Computed values

V2CdO6 (Amm2, No. 38) | GGA-PBEsol | E_form: -1.99 eV atom⁻¹
TaP (I41md), +3% biaxial strain in the (100) plane | GGA-PBEsol | R at 589 nm: 49.39 % | refractive index at 589 nm: 4.103 | refractive index at 193 nm: 2.422 | absorption index k at 193 nm: 2.786
Ni2PdWGe2 (P4mm, No. 99) | GGA-PBEsol | C33: 327.0 GPa | C44: 52.06 GPa | ν (Hill average): 0.369 | speed of sound (longitudinal, polycrystalline): 5.020 km/s | transverse wave speed cT in a polycrystalline solid: 2.284 km/s | elastic-constant Debye temperature TD: 322.8 K
orthorhombic SnAg3 | optB88-vdW | density of electronic states g(E) within roughly 0.2 eV on either side of the Fermi level: 0.277 states/eV per atom
famatinite-type Cu3AsSe4 | HSE | density of electronic states g(E) within roughly 0.2 eV on either side of the Fermi level: 0.056 states/eV per atom
GaMnCuS3 (P1, No. 1), uudd state | WC | calculated Eg: 0.34 eV
IrCoTa2Ge2 (Pmc21, No. 26), (100)-plane biaxial strain: +2.4%, cell clamped out of plane | GGA-PBEsol (remark: doubtful: the average over energy may be far from the value at the Fermi level itself, and can even change the other way) | density of electronic states g(E) within roughly 0.4 eV on either side of the Fermi level: 0.474 states/eV per atom
AuCl3 (P21/c, No. 14), under 8 GPa pressure | mBJ | calculated smallest valence-to-conduction band gap at the same k-point: 1.665 eV
CoSr2PO6 (Fm-3m, No. 225) | r²SCAN | average volume per atom: 10.6 Å³/atom
Sc5Sb4Se (I4/m) | HSE | density of electronic states g(E) within roughly 0.2 eV on either side of the Fermi level: 0.208 states/eV per atom
Al3Mn3SiGe2 (Fmm2, No. 42) | PBEsol0 | calculated Eg: 2.74 eV
Ti2LaBaO6 (P4/mmm, No. 123) | r²SCAN | calculated Eg: 0.00 eV
CTe2 (Pbcn, No. 60) | HSE | calculated smallest valence-to-conduction band gap at the same k-point: 1.368 eV
GaPt2Ag2 (Immm, No. 71) | PET-MAD-S 1.6 (machine-learned potential) | shear modulus (VRH average): 22.36 GPa | modulus of elasticity (Hill average): 63.08 GPa | ν (Hill average): 0.410 | speed of sound (longitudinal, polycrystalline): 3.397 km/s | transverse wave speed cT in a polycrystalline solid: 1.325 km/s | elastic-constant Debye temperature TD: 171.9 K
Ni2PdPt2Fe5 (P4/mmm, No. 123) | MS-B86bl | total magnetic moment per atom: 1.70 μ_B/atom
TaSn (P63/mmc) | GGA-PBEsol | average volume per atom: 26.7 Å³/atom
In4NP2As (Pmm2, No. 25) | LDA | E_form: -0.16 eV atom⁻¹
MnLiC2O6 (R-3, No. 148) | rMS-RPBEl | density of electronic states g(E) within roughly 0.2 eV on either side of the Fermi level: 0.535 states/eV per atom | spin polarization around the Fermi energy: 100 % | largest local spin magnetic moment μ_spin: 3.798 Bohr magnetons
HfTaPt2S8 (P2/m) | rev-vdW-DF2 | calculated Eg: 0.00 eV
ScGaAl2N4 (Pm), Pm order with 46% unlike pairs | DD-r2SCANH | calculated Eg: 5.19 eV
PdPtBa4 (C2/m, No. 12) | PET-OMat-S (machine-learned potential) | E_form: -0.52 eV atom⁻¹
ordered Sb2Se0.5Te2.5 (Imm2, No. 44), under 3 GPa pressure | GGA-PBEsol (remark: doubtful: it relaxed to a cell whose proportions differ from the given one's by over 8%) | density of electronic states g(E) within roughly 0.2 eV on either side of the Fermi level: 0.583 states/eV per atom
C8H18N4O6 (P21/c), at 0.5 GPa | HSE06+D3(BJ) (remark: doubtful) | mh* (harmonic average over directions): 4.577 m₀
Mo2CrTiC2N2 (P-3m1, No. 164) | MACE-MPA-0 (machine-learned potential) | E_form: -0.37 eV atom⁻¹